Calculated properties

compound; system; method; remark; result; experiment
cubic LiZn(100) deposited on cubic CdTe(100); -; r2SCAN+rVV10; -; "smallest cross-interface atomic separation 2.65 Å; interfacial dipole -0.99 eV"; -
a-Al2O3 covered by W3Fe; -; r2SCAN with HSE06 band edges; "a learned potential made the glass; doubtful"; p-type SBH 4.32 eV; -
triclinic HfZrO4(001) [baddeleyite (001)] deposited on cubic Lu2O3(100); -; r2SCAN+rVV10; -; "work of interfacial separation 1.96 J/m^2; smallest cross-interface atomic separation 2.06 Å; interfacial dipole 0.09 eV"; -
C_Ge or C_Si at the Ge/Si(110) interface; 1.59×10¹⁴ per cm²; DFT (r2SCAN); -; "total energy with the impurity replacing Si in the interior of Si minus that with it at the main interface site 0.07 eV; substitutional impurity energy in the fifth atomic plane of silicon, referenced to the principal interfacial site 0.07 eV; energy change on moving the impurity from the main interface site to a substitutional site in the third atomic layer of Si 0.06 eV; energy difference ΔE (substitutional site in the 2nd Si atomic plane minus main interfacial site) 0.00 eV; energy change on moving the impurity from the main interface site to a substitutional site in the first silicon atomic layer 0.07 eV; energy change on moving the impurity from the main interface site to a substitutional site in the first germanium atomic layer 0.25 eV"; -
tetragonal ZrO2(100) grown on cubic GaN(110); -; r2SCAN+rVV10 with HSE06 band edges; -; "hole barrier from ZrO2 into GaN -1.37 eV; electron barrier from GaN into ZrO2 1.32 eV"; the interface of GaN with ZrO2: valence band offset 1 eV (GaN's edge is the higher, film, ZrO2 by atomic layer deposition, XPS), conduction band offset 1.2 eV (ZrO2's edge is the higher, film, ZrO2 by atomic layer deposition, XPS)
a-HfO2 covered by AgTa; -; r2SCAN with HSE06 band edges; "a learned potential made the glass; doubtful"; p-type SBH 4.029 eV; -
PtGe2/CdSe(0001) Schottky contact; -; DFT (r2SCAN); -; interfacial energy 0.89 J/m^2; -
α2-Ti3Al(0001) contact to tetragonal InGaP2(100) [zincblende (110)]; -; r2SCAN+rVV10 with HSE06 band edges; this method failed a lab check: a barrier's change between two metals on one substrate; "n-type SBH 0.65 eV; p-type SBH 1.13 eV"; -
monoclinic NbSb2(10-1) contact to trirutile Bi2MgO6(101); -; r2SCAN+rVV10 with HSE06 band edges; this method failed a lab check: a barrier's change between two metals on one substrate; "n-type SBH -0.88 eV; p-type SBH 1.95 eV"; -
W-terminated WC(0001) with a Pb(111) overlayer; -; r2SCAN+rVV10; -; "work of separation (WoS) 2.34 J/m^2; work of adhesion (limited to the metal's work of cohesion) 0.93 J/m^2; θ_c 0 deg; interfacial separation 2.47 Å"; -
β-(Al0.625Ga0.375)2O3/β-(Al0.375Ga0.625)2O3 on β-(Al0.625Ga0.375)2O3(001); -; a dielectric-dependent hybrid+SOC; this method failed a lab check: barrier for holes; hole barrier from β-(Al0.625Ga0.375)2O3 into β-(Al0.375Ga0.625)2O3 -0.137 eV; -
orthorhombic NiSi(111) deposited on monoclinic As2Te3(001); -; r2SCAN+rVV10; this method failed a lab check: work of separation; work of interfacial separation 1.64 J/m^2; -
NiAl(110)/monolayer WSi2N4; -; r2SCAN+rVV10; -; "unrelaxed separation energy per unit area 0.327 J/m^2; interfacial spacing 3.608 Å; WF of the contact 4.901 eV; vacuum level shift on adding the 2D layer -0.399 eV"; -
aragonite-type LaBO3(011) grown on orthorhombic BeSiN2(100); -; r2SCAN+rVV10 with HSE06 band edges; -; "hole barrier from LaBO3 into BeSiN2 -1.41 eV; electron barrier from BeSiN2 into LaBO3 -1.18 eV"; -
ScPd3/InGaP2(001) Schottky contact; -; r2SCAN with HSE06 band edges; this method failed its lab check; "n-type SBH 0.43 eV; p-type SBH 1.30 eV"; -
V3Sb/InAlP2(001) Schottky contact; -; DFT (r2SCAN); -; interfacial energy 0.25 J/m^2; -
Cl in Rh at 650 K; -; DFT (r2SCAN); -; "Gibbs free energy of grain boundary segregation -1.440 eV; segregation energy at the most favorable site -1.593 eV; excess volume per solute atom 4.217 Å³"; -
cubic MgS(100) deposited on cubic GaSb(110); -; r2SCAN+rVV10; -; "work of interfacial separation 0.25 J/m^2; smallest cross-interface atomic separation 3.27 Å; interfacial dipole 0.10 eV"; -
I41/amd ZrSiO4(100) on P-421m BaS3(100); -; r2SCAN+rVV10; -; "work of interfacial separation 0.59 J/m^2; smallest cross-interface atomic separation 2.43 Å; interfacial dipole -0.12 eV"; -
Fm-3m Co2MnSi(110) on R-3m Ba3V2O8(01-12); -; r2SCAN+rVV10 with HSE06 band edges; this method failed a lab check: a barrier's change between two metals on one substrate; "n-type SBH 1.61 eV; p-type SBH 3.73 eV"; -
cubic IrP3(100) grown on tetragonal BaCu2O2(001); -; r2SCAN+rVV10 with HSE06 band edges; -; "hole barrier from IrP3 into BaCu2O2 1.14 eV; electron barrier from BaCu2O2 into IrP3 -0.75 eV"; -
ZrPt3/SiGe(001) Schottky contact; -; r2SCAN with HSE06 band edges; this method failed its lab check; "n-type SBH 0.68 eV; p-type SBH 0.35 eV"; -
tetragonal LaOBr(001) deposited on cubic TiC(100); -; r2SCAN+rVV10; this method missed its lab check; film electronic permittivity (out-of-plane) 4.27; -
cubic CrN(100) grown on rhombohedral KHoS2(10-14); -; r2SCAN+rVV10 with HSE06 band edges; 4f levels left out; "hole barrier from CrN into KHoS2 0.97 eV; electron barrier from KHoS2 into CrN -0.60 eV"; -